{"compound": "AlI3 on Al/Co-terminated CoAl(110) with 6.6 preadsorbed Cl atoms/nm²", "system": "surface cell area 0.91 nm²", "method": "rev-vdW-DF2", "remark": "this method missed its lab check on clean surfaces; the layer rearranges into a higher form than its reference, and a lower one may exist", "adsorption energy (negative if bound) [eV]": -1.58}
{"compound": "gaseous Mo(C2H4)(CO)", "system": "name: carbonyl(ethylene)molybdenum", "method": "G0W0@ωB97X-D3(BJ)//ωB97X-D3(BJ)", "remark": "not checked against measurements; a ground state's spin is unsure", "binding energy of occupied level 1 (counted from the highest, with levels of like energy grouped) [eV]": 7.0, "binding energy of occupied level 2 (counted from the highest, with levels of like energy grouped) [eV]": 7.1, "binding energy of occupied level 3 (counted from the highest, with levels of like energy grouped) [eV]": 7.7, "binding energy of occupied level 4 (counted from the highest, with levels of like energy grouped) [eV]": 7.9, "binding energy of occupied level 5 (counted from the highest, with levels of like energy grouped) [eV]": 10.1, "binding energy of occupied level 6 (counted from the highest, with levels of like energy grouped) [eV]": 12.6}
{"compound": "cubic yttria", "system": "copper substituting for yttrium (Cu_Y), Y sublattice position coordinated by 6 O atoms, mean separation 2.28 Å, total spin magnetization 2 μB (charge state +2), 1 μB (charge state +1)", "method": "HISS", "remark": "the same atoms are lower as another defect; the host also self-traps holes; such barriers missed their lab check, and real ones can be far lower", "classical capture barrier from the configuration-coordinate curves (hole capture at charge +1) [eV]": 0.03, "Marcus capture barrier (hole capture at charge +1) [eV]": 0.02}
{"compound": "wurtzite Ga0.67Sc0.33N(0001) film sandwiched between Al-terminated RuAl(001) electrodes under short-circuit conditions", "system": "RuAl of CsCl structure type constrained to the film's in-plane cell, ordered alloy 8 cationic layers thick with minority cations along zigzag chains, one domain, sharp interfaces", "method": "spin-polarized r2SCAN+rVV10 on geometries relaxed without spin", "remark": "the same calculation in r2SCAN+rVV10 missed its lab check; includes any change in the interface's bonding", "change in the electron barrier on polarization switching (pointing away from the electrode minus toward it) [eV]": 0.20}
{"compound": "molybdenum disilicide", "space_group": "I4/mmm, No. 139", "system": "Cl_i diffusion, (001)-plane migration, highest saddle, Cl onto a Si site with Si pushed out, Cl neighbouring 3 Si and 3 Mo, Si displaced from lattice positions", "method": "DFT (r2SCAN)", "Bader charge of Cl [e]": -0.90, "Bader volume of Cl [Å³]": 14.6}
{"compound": "wurtzite gallium(III) nitride", "space_group": "P63mc, No. 186", "system": "native nitrogen interstitial paired with silicon substituting for gallium (N_i–Si_Ga), charge +1, spin 1/2, about Cs symmetry, nucleus: N with 1 N at 1.35 Å, 1 Si at 1.69 Å and 1 Ga at 1.94 Å, part of the defect, 1.35 Å from the atom with the most spin", "method": "DD-PBE0 on HSE06 geometries", "isotropic ¹⁴N hyperfine coupling a [MHz]": 4.94, "axial ¹⁴N hyperfine coupling b (A∥ = a + 2b) [MHz]": 9.32, "quadrupole coupling eQVzz/h of ¹⁴N [MHz]": -5.31, "net spin on the atom (in its Voronoi cell) [electrons]": 0.157}
{"compound": "reaction Al(CH3)3* → Al(CH3)2* + CH3* on Rh(111) precovered with 1.9 acac per nm²", "system": "1.57 nm² cell, acac: acetylacetonate", "method": "RPBE//rev-vdW-DF2", "energy of the transition state relative to the gas-phase reactant [eV]": -0.04}
{"compound": "SiHI2 adsorbed on Ru/Si-terminated CsCl-type RuSi(110) precovered with 16.5 Ru per nm²", "system": "surface cell area 0.97 nm²", "method": "rev-vdW-DF2", "remark": "the program warned about an electronic state; an adsorbed state may be short-lived", "shortest bond from adsorbate I to surface Ru [Å]": 2.63, "I-Si bond length within the adsorbate [Å]": 2.75, "Si-H bond length within the adsorbate [Å]": 1.53}
{"compound": "[Fe(C6H4O2)(H2O)4] = [Fe(C6H4O2)(OH)(H2O)2]⁻ + H2O + H⁺ in water", "system": "ligand, in any protonation state: catecholate", "method": "ωB97M-V/C-PCM//B3LYP-D4 with no outer waters and a literature proton hydration energy", "remark": "the same calculation in ωB97M-V/SMD missed its lab check", "pKa at 25 °C": 10.6}
{"compound": "a-In2O3", "system": "O atom (bonded to 4 In; 2.59 Å from the defect) at an O vacancy holding two H (charge 0; as two H on metals; the missing O was bonded to 4 In; nearest metals In at 2.1 Å, In at 2.2 Å, In at 2.4 Å, In at 2.9 Å and In at 3.9 Å)", "method": "DFT (r2SCAN)", "remark": "not checked against measurements; a learned potential made the glass; with the core hole its sign may differ", "initial-state O 1s binding-energy shift (relative to its element's mean in the defect-free film) [eV]": -0.12, "initial-state O 1s binding-energy shift (relative to the same atom without the defect) [eV]": -0.30}
{"compound": "decomposition of surface-bound NH3 to surface-bound NH2 and H on Mo(321) with 2.7 coadsorbed CH2CHCH2 per nm²", "system": "surface cell area 1.11 nm²", "method": "harmonic transition-state theory on rev-vdW-DF2", "remark": "this method missed its lab check on clean surfaces' barriers", "log10 of the forward rate constant in s⁻¹ (200 °C)": 7.5, "log10 of the forward rate constant in s⁻¹ (300 °C)": 8.2, "log10 of the forward rate constant in s⁻¹ (400 °C)": 8.8, "log10 of the backward rate constant in s⁻¹ (300 °C, per site at unit coverages)": -3.2}
{"compound": "a single Hf adatom at a close-packed step of Pt(100)", "method": "r2SCAN+rVV10", "remark": "the adatom is metastable, as it's lower once it enters or rearranges the surface; the program warned about an electronic state", "energy at the step's foot relative to the terrace [eV]": -0.527}